MeSO3H adsorbed on hydroxylated monoclinic HfO2(-111), with 2.3 terminal OH and 2.3 bridging OH per nm², 0.76 intact molecules per nm² by rev-vdW-DF2//r2SCAN+rVV10 (remark: not checked against measurements; at best metastable, as a reacted form is lower in r2SCAN+rVV10) => adsorption energy (negative if bound) -1.27 eV
SiHCl3 adsorption on Si(100)-2×1 with a single Cl on each atom of every dimer, 0.85 intact molecules per nm² by rev-vdW-DF2//r2SCAN+rVV10 (remark: not checked against measurements) => adsorption energy (negative if bound) -0.24 eV